Calculated properties

| Formula | Space group | Case | Theory | Remark | Result |
|---|---|---|---|---|---|
| β-Si3N4(0001) with NH2 and NH coverages of 6.0 and 6.0 nm⁻² | - | band of the Si-N stretch of NH2 bonded to Si (2 modes per cell) at the reacting site before the step N-H* + SiMe2(NMe2)2 → N-SiMe2(NMe2)* + HNMe2, supercell cross-section 1.5 nm² | r²SCAN+rVV10 | not checked against measurements | IR intensity per cell with the field normal to the surface 45 km/mol |
| bare NiAl(110) surface | - | Mg atom (bonded to 5 C, and to 2 Ni and Al of the surface) of adsorbed MgCp2 (with a ligand detached from its metal), surface coverage 1.08 nm⁻² | RPBE ΔSCF on r²SCAN+rVV10 geometries | not checked against measurements; partly dissociated, with a bond stretched by over 18% | core-level Mg 2p3/2 binding-energy shift (relative to Mg bonded to 10 C in gaseous MgCp2, after adding the adsorbate-free surface's work function) -1.54 eV |
| amorphous Al2O3 between TiN(001) electrodes | - | O vacancy (2.2 Å into the amorphous Al2O3 from the electrode's outer plane; nearest its centre are Al at 1.6 Å, Al at 1.9 Å and Al at 2.0 Å) in a stack | PBEsol on r²SCAN geometries | atoms' shifts narrowly missed their lab check; one small model of the interface; the stack has a lower, rebuilt form | defect-induced initial-state ΔE_B(O 1s) for one atom at a distance of 2.7 Å from the defect center -0.12 eV; defect-induced initial-state ΔE_B(N 1s) for one atom at a distance of 2.7 Å from the defect center 0.12 eV; defect-induced initial-state ΔE_B(N 1s) for one atom at a distance of 2.8 Å from the defect center 0.11 eV; initial-state O 1s core-level shift (CLS) in binding energy due to the defect for a single atom at 2.8 Å from its centre (lower in value of 2 inequivalent sites there) -0.10 eV; initial-state O 1s BE shift due to the defect for the atom with the higher of 2 distinct values 2.8 Å from its center 0.04 eV; defect-induced initial-state ΔE_B(O 1s) for one atom at a distance of 3.0 Å from the defect center 0.02 eV |
| sapphire (Al2O3) | - | La_Al–Y_Al, charge -1, spin 1/2, about C1 symmetry, nucleus: O with 3 Al at 1.80 to 2.00 Å and 1 La at 2.43 Å, 3.09 Å from the atom with the most spin | r²SCAN on HSE06 geometries | in a test radical the isotropic part was over 25% off the all-electron value | ¹⁷O hyperfine coupling (A_xx + A_yy + A_zz)/3 -57.8 MHz; ¹⁷O anisotropic HFCC A_aniso (A∥ = A_iso + 2A_aniso) -3.63 MHz |
| CH2CH(CH2)O* → CH2CH(CH)O* + H* on Rh(100) | - | - | harmonic transition-state theory on rev-vdW-DF2 | this method missed its lab check on barriers | log10 k_fwd (s⁻¹) at 200 °C 7.1; log10 k_fwd (s⁻¹) at 300 °C 8.1; log10 k_fwd (s⁻¹) at 400 °C 8.9; log10 of the backward rate constant in site⁻¹ s⁻¹ at 300 °C and unit coverages 7.9 |
| PdSi | Pnma | freestanding 1.21-nm-thick (010)-oriented thin film, 7-monolayer film, J ∥ [001], 300 K | RPBE on rescaled r²SCAN geometries | not checked against measurements | G_ball/W (ΔE_F = -0.2 eV) 4.94 G₀/nm; G_ball/W (ΔE_F = -0.1 eV) 5.84 G₀/nm; G_ball/W (ΔE_F = +0.1 eV) 6.02 G₀/nm; G_ball/W (ΔE_F = +0.2 eV) 5.68 G₀/nm |
| monoclinic HfO2 | P21/c | N on O's site next to Ta on Hf's site, on the O site with 4 Hf neighbours at a mean 2.20 Å, net spin 1 μB at charge +1 and 0 μB at charge 0, in a metastable form at charge +1 | r2SCAN | one charge is never the lowest (negative U); such energies were too low in their lab check | vertical luminescence energy for conduction-band electron capture, initial defect charge +1 2.88 eV |
| the transition state of the gas-phase ligand exchange GeCl4 + In(CH3)3 → GeCl3CH3 + In(CH3)2Cl | - | singlet path | ωB97X-D3(BJ) | - | magnitude of the imaginary vibrational frequency 189 cm^-1; Σq_Hirshfeld (atoms of reactant 1) -0.03 e |
| anatase TiO2 co-doped with 1 Pb on Ti and 2 F on O sites per 16 formula units | - | most stable configuration found, cell and ions fully relaxed, P-4m2 symmetry, ideal anatase axes (a ≤ b), single-domain response at fixed strain, T = 0 K | PBEsol | the same calculation in r2SCAN+rVV10 missed its lab check | orientationally averaged static dielectric constant 45.4; static relative permittivity along the a axis 54.0; static permittivity ε_b 54.0; static permittivity parallel to the c axis 28.2 |
| oxygen vacancy near the interface between amorphous Al2O3 and SnO(001) | - | 1.7 Å into the amorphous Al2O3 from interface 1, total charge +1, reaction: H in the O vacancy → the vacancy + H on a nearby anion | HSE06+D3(BJ) + transition-state theory with a kT/h prefactor | one path at one site in one model; not checked against measurements | log₁₀ of the forward reaction rate (s⁻¹) including zero-point energy at 125 °C -14.4; log₁₀ of the forward reaction rate (s⁻¹) including zero-point energy at 400 °C -3.0 |
| amorphous In-Ga oxide (In:Ga = 1:5) | - | Ga atom (bonded to 4 O at 1.81 to 1.89 Å), defect-free, quenched sample 7 | HSE06 on r²SCAN geometries | such values missed their lab check; a learned potential made the glass | gallium-71 quadrupolar coupling C_Q 34.2 MHz |
| bixbyite In2O3 | - | Hf_In–V_O, 6-fold O-coordinated In site, mean distance 2.19 Å, total magnetic moment 0 μB for q = +3 and 1 μB for q = +2 | HSE06 | the pair isn't bound at some charges; from an extrapolated curve; such values missed their lab check | energy released on relaxing charge state +2 from the equilibrium geometry of charge state +3 to its own 0.55 eV; dimensionless Huang–Rhys coupling constant S for the defect relaxing in charge state +2 from its charge +3 geometry 25 |